{"formula": "Sr2Zn7", "sg": "R-3m, rhombohedral", "xc": "r2SCAN meta-GGA", "r2SCAN square-wire resistivity ρ (w = 8 nm, T = 300 K, any SOC correction included) [micro-ohm cm]": 47.4, "Drude relaxation time at 300 K (r2SCAN, with any spin-orbit correction) [fs]": 6.4, "ρph(77 K) from Ziman's formula (r2SCAN, with any SOC correction) [micro-ohm cm]": 8.64, "unscreened free-carrier plasma energy (r2SCAN meta-GGA, any SOC correction included) [eV]": 4.26, "relative increase in electron-phonon resistivity with temperature at 300 K in r²SCAN (spin-orbit correction included, if any) [% per K]": 0.345, "resistivity anisotropy ρ_max/ρ_min": 2.05}
{"formula": "CaCu4P2", "sg": "P42/mnm, tetragonal", "xc": "r2SCAN meta-GGA", "r2SCAN square-wire resistivity ρ (w = 8 nm, T = 300 K, any SOC correction included) [micro-ohm cm]": 20.3, "Drude relaxation time at 300 K (r2SCAN, with any spin-orbit correction) [fs]": 30.2, "ρph(77 K) from Ziman's formula (r2SCAN, with any SOC correction) [micro-ohm cm]": 2.16, "unscreened free-carrier plasma energy (r2SCAN meta-GGA, any SOC correction included) [eV]": 3.10, "relative increase in electron-phonon resistivity with temperature at 300 K in r²SCAN (spin-orbit correction included, if any) [% per K]": 0.382, "resistivity anisotropy ρ_max/ρ_min (r2SCAN, with any spin-orbit correction)": 2.36}